Computed values

formula & space group & case & method & remark & result \\
\hline
alpha-quartz SiO2 & P3221 & Y on Si's site & r²SCAN with HSE06 band edges & a further charge may be stable; this method missed its lab check & highest stable charge 1 e; lowest stable charge -1 e \\
amorphous InGaZnO4 of low density (5.53 g/cm³) & - & O atom (bonded to 3 In and 1 Zn at 2.07 to 2.32 Å), defect-free, quenched sample 1 & r²SCAN & such values missed their lab check; a learned potential made the glass & quadrupole coupling C_Q of ¹⁷O 2.93 MHz; field-gradient asymmetry η 0.26 \\